Simulation summary

We ran r²SCAN on Al vacancy in Al3Hf (I4/mmm) (site of multiplicity 4 and symmetry -4m2, D022 structure) and found that its ΔV$_{rel}$, 108-site supercell is -0.9 Å^3. When an isolated pair of neutral Hf atoms (lowest electronic state found, head-on collision, by centre-of-mass energy) is calculated with scalar-relativistic PBE0 (remark: not checked against measurements; lacks spin-orbit coupling, which matters here), the r$_{min}$ at 1 eV is 1.912 angstrom, the r$_{min}$ at 3 eV is 1.822 angstrom, the r$_{min}$ at 10 eV is 1.647 angstrom, the r$_{min}$ at 30 eV is 1.443 angstrom and the r$_{min}$ at 100 eV is 1.191 angstrom.